According to DD-r2SCANH, AgCd₂GaTe₄ (#121) (-0.5% equibiaxial strain in (001)) has a calculated minimum direct band gap of 1.548 eV.